the reaction cyclo[C(CH2CH3)(O)CHCHCHCH]* + O* → cyclo[C(CH2CH3)(O)CCHCHCH]* + OH* on Ru(10-15)
functional: optB88-vdW//rev-vdW-DF2
remark: the same calculation in rev-vdW-DF2 missed its lab check
barrier height from the separately adsorbed reactants: 1.67 eV

GaN (P63mc), Mn on Ga's site at the I1 stacking fault on (0001), charge -1
functional: DFT-r2SCAN
Q_Bader(Mn), site nearest the fault plane: 1.31 e
nearest-neighbor distance of Mn on the site nearest the fault plane: 2.062 Å
Q_Bader(Mn), far from the fault: 1.31 e
distance between Mn and its closest neighboring atom, far from the fault: 2.063 Å

gaseous NiOCl⁻, triplet, anion of: chlorooxonickel
functional: ωB97M-V//ωB97X-D3(BJ)
remark: the singlet is spin-contaminated, so the true gap is probably about twice this
electronic energy of the singlet state with respect to the triplet state: 0.51 eV

amorphous In-Ga-Zn-O (In:Ga:Zn = 1:3:6), In atom (bonded to 4 O; to 5 O without the defect; 2.66 Å from the defect) at an O vacancy holding one H (charge +1; as H on metal; the missing O was bonded to 1 In, 1 Ga and 1 Zn; nearest metals Ga at 2.0 Å, Zn at 2.3 Å, In at 2.7 Å, Zn at 3.3 Å and Zn at 3.5 Å)
functional: DFT-r2SCAN
remark: not checked against measurements; a learned potential made the glass; includes a lasting rearrangement of the glass; without the cell's charged background, about 0.2 eV higher per unit of positive charge; with the core hole its sign may differ
ΔEB(In 1s, initial state) with respect to the pristine-film In average: 0.41 eV
initial-state chemical shift of the In 1s XPS binding energy from the same atom's defect-free value: 0.50 eV